Computed values

According to HSEsol, a (001)-oriented AgCu3In surface (space group P-1) (film thickness 6.1 Å) (remark: doubtful: it includes the strain energy of another functional's geometry) has a γ_surf of 1.1 J m⁻².